Calculated properties

CaPd2Zn2 [I4/mmm] was studied in DFT-r2SCAN, where its ⟨V_Bader⟩(Ca) equals 14.2 Å^3, its ⟨V_Bader⟩(Pd) equals 21.7 Å^3 and its ⟨V_Bader⟩(Zn) equals 16.9 Å^3.
Within DFT-r2SCAN, C₃Ca₃IrN₃ [No. 176] is found to have an E_form of -0.75 eV/atom.
AuGaZr₂ [No. 123] was studied in DFT-r2SCAN, where its electronic density of states at the Fermi level N(EF) equals 0.93 per eV per atom.
Within DFT-r2SCAN, Ba₃CaPt₈ [No. 160] is found to have a product of resistivity and electron mean free path along the least favourable axis of 18.8 ×10⁻¹⁶ Ω m².